Crystal & Symmetry & Case & Functional & Enthalpy of formation [eV atom⁻¹] \\
\hline
Mg2BeP2 & P21/c & - & HSEsol & -0.6 \\
Rb4Au5 & C2/m & - & r2SCAN meta-GGA & -0.3 \\
trigonal Bi₂Tl₃Br₉ & P3̄m1 & - & GGA-PBE & -0.8 \\
Cs3BiBr6 & P21/c & - & GGA-PBE & -1.4 \\
rhombohedral VFe₂LiO₆ & R3 & - & r2SCAN+U & -2.0 \\
Mg6Sn2Ge & P-3m1 & - & r2SCAN meta-GGA & -0.3 \\
TlBi(SeO3)2 & P-3m1 & - & r2SCAN meta-GGA & -0.9 \\
NbI3 & C2/m & - & r2SCAN+D4 & -0.6 \\
rhombohedral RhCo₂LiO₆ & R3 & - & r2SCAN meta-GGA & -1.2 \\
tetragonal Pd₂NpGe₂ & I4/mmm & no spin & r2SCAN meta-GGA & -0.2 \\
orthorhombic Nb₃B₂C & Cmmm & - & r2SCAN meta-GGA & -0.7 \\
hexagonal AuYbSb & P6₃mc & - & r2SCAN meta-GGA & -0.9 \\
monoclinic Sr₃Si₂As₄ & C2/c & - & r2SCAN meta-GGA & -1.0 \\
orthorhombic IrMnSi & Pnma & - & GGA-PBE & -0.5 \\
monoclinic AlRhO₄H₂ & Pm & - & r2SCAN+rVV10 & -1.8 \\
orthorhombic FeTcMoB₂ & Cmmm & - & GGA-PBE & -0.4 \\